DFT results

- MnFe6Pt3Ni4 (space group P4mm): PET-OMat-S (machine-learned potential) Hill shear modulus 88.78 GPa, Hill Young's modulus EH 227.8 GPa, elastic stiffness constant C11 322.6 GPa, elastic stiffness constant C12 46.16 GPa, elastic stiffness constant C13 144.7 GPa, elastic stiffness constant C33 261.0 GPa
- Fe2CoB2 (space group P4/mbm): DFT (r2SCAN) (remark: doubtful) Hill shear modulus 157.6 GPa, Hill Young's modulus EH 388.1 GPa, elastic stiffness constant C11 439.6 GPa, elastic stiffness constant C12 151.7 GPa, elastic stiffness constant C13 162.3 GPa, elastic stiffness constant C33 344.1 GPa
- FeCo3Ge (space group Cmcm): SevenNet-l3i5 (machine-learned potential) Hill shear modulus 50.34 GPa, Hill Young's modulus EH 140.2 GPa, polycrystalline Poisson's ratio ν (Hill average) 0.393, longitudinal wave speed cL in a polycrystal 5.681 km/s, vt (polycrystal) 2.390 km/s, elastic Debye temperature θD 356.5 K
- Ba2Pd2SeS3 (space group Pm): PET-OMat-S+D3(BJ) (machine-learned potential) Hill shear modulus 20.43 GPa, Hill Young's modulus EH 53.15 GPa, maximum phonon frequency at Γ (simulation cell) 320.7 cm^-1, excess enthalpy over a mechanical mixture of Cmcm BaPdS2 and Cmcm BaPdSe2 5.725 meV atom⁻¹, polycrystalline Poisson's ratio ν (Hill average) 0.301, longitudinal wave speed cL in a polycrystal 3.669 km/s